DFT results

With HISS, we obtain for a neutral Ag-on-Pd antisite in Pd2AgZn in Fm-3m (32-atom cell) a density of states within about 0.4 eV of the Fermi energy of 0.196 states/eV per atom.

With vdW-DF-C09, we obtain for Sr2Pd6BSi in R-3m a density of states within about 0.4 eV of the Fermi energy of 0.407 states/eV per atom.

Calculations on PdZr3Hf3Sb2 in P31m with HSE06 yield a density of states within about 0.4 eV of the Fermi energy of 0.470 states/eV per atom.

Calculations on the point defect Mn_Mo in Al5Mo in P6322 (substitution level 1/6) with MS-B86bl yield a density of states within about 0.4 eV of the Fermi energy of 0.217 states/eV per atom.

Calculations on the point defect Au_i^0 in AgAu2Te4 in C2/c (28-atom host supercell) with TM yield a density of states within about 0.4 eV of the Fermi energy of 0.400 states/eV per atom.

Calculations on Zn7V in Fm-3m with r²SCAN+rVV10 yield a density of states within about 0.4 eV of the Fermi energy of 0.356 states/eV per atom.

Calculations on the point defect Al_Ge (site 1 of 3) in CuIr3Sr2Ge4 in C222 (substitution level 1/12) with vdW-DF-cx yield a density of states within about 0.4 eV of the Fermi energy of 0.567 states/eV per atom.

Calculations on the point defect Vac_Y^0 in Pd4YP2 in P42/mnm (28-atom host supercell) with MS0 yield a density of states within about 0.4 eV of the Fermi energy of 0.541 states/eV per atom.

Calculations on the point defect Si_Sb in SnSbTe3 in P21/m (substitution level 1/8) with HISS yield a density of states within about 0.4 eV of the Fermi energy of 0.340 states/eV per atom.

With PBEsol, we obtain for the point defect Mn_Cr in Al5Cr in C2/c (substitution level 1/6) a density of states within about 0.4 eV of the Fermi energy of 0.386 states/eV per atom and a spin polarization P close to the Fermi level of 1.01 %.

With LAK, we obtain for Al5PtRh4 in P4/mmm a density of states within about 0.4 eV of the Fermi energy of 0.292 states/eV per atom.

With PBEsol, we obtain for Ga3Fe5 in Cmmm a density of states within about 0.4 eV of the Fermi energy of 0.861 states/eV per atom, a spin polarization P close to the Fermi level of -55.89 %, a G_VRH of 63.73 GPa, a Young's modulus E in the Hill approximation of 170.0 GPa, a largest atomic spin magnetic moment of 2.089 μ_B and a VRH Poisson's ratio of 0.334.

With vdW-DF-cx, we obtain for IrBaS2 in Cmcm a density of states within about 0.4 eV of the Fermi energy of 0.507 states/eV per atom.

Calculations on Ga substituting for Si in Si4Sn3Ge in P-43m (12.5% Ga) with r2SCAN yield a density of states within about 0.4 eV of the Fermi energy of 0.177 states/eV per atom.

Calculations on GaNb2Ti2C3 in P63/mmc with LDA yield a density of states within about 0.4 eV of the Fermi energy of 0.457 states/eV per atom.

Calculations on the point defect Fe_Mn in ZrMn2CSi in Cmcm (substitution level 1/12) with rev-vdW-DF2 yield a density of states within about 0.4 eV of the Fermi energy of 0.727 states/eV per atom, a spin polarization P close to the Fermi level of -6.11 %, a net spin magnetic moment per cell of 9.999 μ_B and a largest atomic spin magnetic moment of 1.033 μ_B.

Calculations on the point defect S_Se (next to 4 Ca and 2 Y) in YCaSe2 in P4/mmm (5% S doping) with PBEsol yield a density of states within about 0.4 eV of the Fermi energy of 0.303 states/eV per atom.

Calculations on the point defect In_Si in CrB-type YSi (substitution level 1/16) with r²SCAN+SOC yield a density of states within about 0.4 eV of the Fermi energy of 0.510 states/eV per atom.

With PBEsol, we obtain for a neutral Sn vacancy in IrPdZnSn in I-4m2 (32-atom cell) a density of states within about 0.4 eV of the Fermi energy of 0.305 states/eV per atom.

Calculations on a neutral Au-on-Rh antisite in RhAu2Zn3 in P4/mmm (24-atom cell) with PBEsol yield a density of states within about 0.4 eV of the Fermi energy of 0.291 states/eV per atom.

With HSE06, we obtain for MgBa3O in Pm-3m a density of states within about 0.4 eV of the Fermi energy of 0.759 states/eV per atom.

With r2SCAN, we obtain for a neutral Pd vacancy (site 3 of 4) in Ta2Pd9Ga in P4/mmm (24-atom cell) a density of states within about 0.4 eV of the Fermi energy of 0.604 states/eV per atom.

Calculations on a neutral S-on-Hf antisite (site 1 of 2) in Hf2TaS3Se3 in P3m1 (36-atom cell) with r2SCAN yield a density of states within about 0.4 eV of the Fermi energy of 0.240 states/eV per atom.

With r²SCAN+SOC, we obtain for InCaB2O6 in R-3 a density of states within about 0.4 eV of the Fermi energy of 0.443 states/eV per atom.